Calculated properties

rev-vdW-DF2 predicts that outdiffusion of atomic boron at the aluminum/rhodium-terminated RhAl(110) surface (absorbed B (up to 2.15 Å deep) to adsorbed, each in its lowest-energy site, 1.3 atoms/nm²) (remark: not checked against measurements; run without spin, though it may be magnetic) has an overall barrier (without zero-point energy) of 0.20 eV, a zero-point correction to the barrier of 0 eV and a rate prefactor (300 °C) of 6.3e+12 s⁻¹. ωB97M-V//r2SCAN+rVV10 gives the reaction O-H* + Co(acac)3 → O-Co(acac)2* + Hacac (first ligand exchange) on α-cristobalite SiO2(101) with 4.9 single Si-OH groups per nm² (1.63 nm² slab cell) (remark: r2SCAN+rVV10 missed its lab check on barriers; the saddle may be that of another motion) an overall barrier (largest rise from any state to a later one, desorption included) of 1.88 eV. harmonic transition-state theory on rev-vdW-DF2 predicts that the reaction CH3OH* → CH2OH* + H* on Rh(211) precovered with 5.6 Cl per nm² (1.07 nm² cell) (remark: this method missed its lab check on clean surfaces' barriers; the barrier may be too high, as the path starts above the reactants' lowest state; any barrier to entering the layer is left out) has a log10 of the reaction probability per collision from the gas (300 °C, if the layer doesn't block it) of -3.3. PBE0-D3(BJ)//ωB97X-D3(BJ) (ωB97X-V for some structures) gives the homogeneous gas-phase protolytic reaction between W(NH2)3Cl3 and NH3 producing W(NH2)4Cl2 and HCl (remark: the same calculation in ωB97M-V missed its lab check on activation energies) a transition-state enthalpy at 298 K (relative to the separated reactants, singlet path, step 1 of 2) of 13.4 kJ/mol. r2SCAN with HSE06 band edges predicts that tin incorporated on the arsenic sublattice (Sn_As) in luzonite AlGa3As4 [P-43m] (ordered compound, μi set to the pure elements) (remark: not checked against measurements) has a formation energy with Fermi level in mid gap of 1.90 eV and a most stable charge with Fermi level in mid gap of -1 e. RPBE//rev-vdW-DF2 predicts that RuCl adsorbed on Al/Ru-terminated RuAl(110) (remark: the same calculation in rev-vdW-DF2 missed its lab check) has a formation energy (against Ru(s), HCl(g) and H2(g)) of -0.04 eV. r2SCAN+rVV10//rev-vdW-DF2 predicts that Hf(HCl)Cp(NH)Cl adsorbed on Hf/N-terminated HfN(100) (remark: the same calculation in rev-vdW-DF2 missed its lab check; some starts fell apart, so it may be short-lived) has a formation energy (against Hf(s), CH4(g), HCl(g), NH3(g) and H2(g)) of 0.05 eV. r2SCAN+rVV10 gives one Ar atom in amorphous phase of LaAlO3 (deepest energy well in a single cell, centered 2.52 Å from the closest atom of the undisturbed matrix, with a closest contact of 2.73 Å between Ar and O) (remark: not checked against measurements; a learned potential made the glass) a solution energy (from the free gas, negative if bound) of 0.80 eV and a zero-point correction to the solution energy of 0.03 eV. r²SCAN predicts that Cu(Re) Σ11 (113)/[1-10] symmetric tilt grain boundary, fcc Cu host with Re at the boundary (substituted for the most compressed Cu atom, one solute atom per 0.85 nm² of grain boundary) (remark: this method missed its lab check) has a segregation energy from a substitutional site in bulk Cu (negative if bound) of -0.02 eV. ωB97M-V//ωB97X-D3(BJ) gives the reactant complex of the gas-phase abstraction Ir(EtCp)(CO)2 + H → Ir(cyclo[C(CH2CH2)CHCHCHCH])(CO)2 + H2 (doublet state) (remark: not checked against measurements) an enthalpy at 298 K relative to the separated reactants of -108.0 kJ/mol. r2SCAN+rVV10 on rev-vdW-DF2 geometries predicts that an ordered monolayer of the alcohol C8H18O (R-OH → RO* + H*, R = octyl, H* on a surface anion) on hexagonal La2O3, clean (0001) surface (coverage 3.74 molecules nm⁻², 2 per surface cell) (remark: not checked against measurements; includes a rearrangement of the surface) has a reaction energy per molecule (from the uncoated surface and the gas, negative if favourable) of -1.99 eV. r2SCAN+rVV10//rev-vdW-DF2 predicts that Ta(CH3)(NH)Cl2* dissociation into Ta(CH3)Cl2* + NH* on the nitrogen-terminated (10-11) surface of ε-TaN (remark: the same calculation in rev-vdW-DF2 missed its lab check; the saddle has no imaginary mode on a rigid slab; the barrier may be far too high, as the path may not begin at the reactant's lowest pose) has an activation barrier from the adsorbed reactant of 0.78 eV. DD-PBE0 on HSE06 geometries predicts that a substitutional bismuth impurity next to the vacancy (Bi_Si–Vac_Si) in elemental silicon-I (charge 0, spin 1/2, about Cs symmetry, nucleus: Si with 3 Si at 2.34 to 2.35 Å and 1 Bi at 2.71 Å, 4.52 Å from the atom with the most spin, mean of 2 alike) (remark: the ground state is unsure; may be spin-contaminated) has a net spin on the atom (in its Voronoi cell) of 0.075 electrons. RPBE on r2SCAN geometries gives tin in place of an niobium atom in amorphous NbN (mean across local environments, one per site) (remark: not checked against measurements; a learned potential made the glass) a substitution energy (against bulk Sn and bulk Nb) of 3.53 eV. r2SCAN+rVV10 predicts that wz-GaN:Ca,Zr with 16.7% Ca and 16.7% Zr as percentages of all cation sites ((0001) film, equibiaxial strain -2%, one SQS realization, cell contents Ga32Ca8Zr8N48) has a mean Bader charge of Ga of 1.63 e, a mean Bader charge of Ca of 1.44 e, a mean Bader charge of Zr of 2.26 e and a mean Bader charge of N of -1.70 e. r2SCAN on HSE06 geometries gives technetium incorporated on the magnesium sublattice (Tc_Mg) in B1 magnesium monoxide (charge +3, spin 1, about D4h symmetry, nucleus: O with 1 Tc at 2.01 Å and 5 Mg at 2.16 to 2.28 Å, 2.01 Å from the atom with the most spin, mean of 2 alike) a quadrupole coupling eQVzz/h of ¹⁷O of -3.26 MHz and a net spin on the atom (in its Voronoi cell) of 0.113 electrons.